{"compound": "stepped (0001) surface of 4H-SiC (bilayer step height), all other surface sites capped by H", "system": "reaction C2H2(g) → C2H2* (addition to dangling bonds; one C atom bonds to each site) at an atom of a step's edge and the lower terrace's nearest (bare C and bare Si), in-plane supercell area 2.62 nm²", "method": "r2SCAN+rVV10", "length of the new C-C bond in the product [Å]": 1.51, "length of the new C-Si bond in the product [Å]": 1.88}